DFT results

- Au3Ge in Pmmn: DFT (PBEsol) V/N 17.2 Å^3/atom